DFT results

pristine Si(001)(2×1), band of the symmetric Si-H stretch of SiH2 bonded to two Ge (one mode per cell) at the reacting site after the step SiH2(g) → SiH2* (at neighbouring atoms of two dimers in one row (bare Ge and bare Ge)), computational cell 2.4 nm² in area; r2SCAN+rVV10 (remark: the product may have lower forms); mean length of the bonds involved in the stretch 1.491 Å; Cartesian IFC between the bonded atoms in the bond direction 16.3 eV/Å²